Within DD-RSH-CAM, Sc at the Si position (ScSi) in hafnium silicate (I41/amd) (remark: this charge state isn't settled) is found to have a shortest Sc–O bond length, q = +3 of 1.87 Å, an off-centre displacement of the Sc atom at charge +3 of 1.71 Å, a shortest Sc–O bond length, q = +2 of 1.87 Å, an off-centre displacement of the Sc atom at charge +2 of 1.41 Å, a shortest Sc–O bond length, q = -1 of 1.88 Å and an off-centre displacement of the Sc atom at charge -1 of 0.00 Å.